Calculated properties

Calculations on fluorine on the selenium site (F_Se) in ordered MgTe0.5Se0.5 (I-42d, No. 122) with r2SCAN+rVV10 with HSE06 band edges yield a zero phonon line (hole capture at charge 0) of 2.30 eV, a relaxation energy (hole capture at charge 0) of 1.21 eV, a mean phonon energy (hole capture at charge 0) of 22 meV, a lower bound on the Huang Rhys factor (hole capture at charge 0) of 55.2, a classical barrier to nonradiative capture (hole capture at charge 0) of 0.25 eV and an emission peak if radiative (hole capture at charge 0) of 1.09 eV.
Calculations on magnesium on the indium site (Mg_In) in ordered In0.25Ga1.75O3 (P-1, No. 2) with r2SCAN with HSE06 band edges (remark: further charges may be stable) yield an emission width at 300 K (electron capture at charge 0) of 0.66 eV.
With r²SCAN, we obtain for an Ag2ZnSiO4(100) slab (I-4, No. 82) (terminated by O over O and Ag2ZnSi) an outer atoms move out from slab middle (O) of -0.38 Å.
Calculations on interstitial arsenic (As_i) in K3BAs2 (C2/c, No. 15) with r2SCAN+rVV10 with HSE06 band edges (remark: further charges may be stable) yield a unpaired electrons (charge 0) of 1 and a unpaired electrons (charge -1) of 0.00.